According to HLE17, ordered Ga0.4Al0.6As0.2Sb0.8 in #8 (+2% uniaxial strain along [010]) has an orientationally averaged effective hole mass (harmonic average) of 0.129 m0.
According to hybrid DFT (HSE06), ordered Cs0.25Rb0.75GdS2 in #166 has an orientationally averaged effective hole mass (harmonic average) of 0.532 m0, a Hill shear modulus of 26.39 GPa, a VRH-averaged elastic modulus E of 65.75 GPa, an elastic stiffness constant C11 of 85.29 GPa, an elastic stiffness constant C12 of 23.66 GPa and an elastic stiffness constant C13 of 23.25 GPa.